Computed values

MnPd4Pt4 (I4/mmm) by r²SCAN → local magnetic moment on Mn 4.08 μB, local magnetic moment on Pd 0.30 μB, local magnetic moment on Pt 0.30 μB
Sc4Ru2CuSn (R-3m) by r²SCAN → imaginary part of the interband dielectric function at 3 eV 13, imaginary part of the interband dielectric function at 5 eV 9.7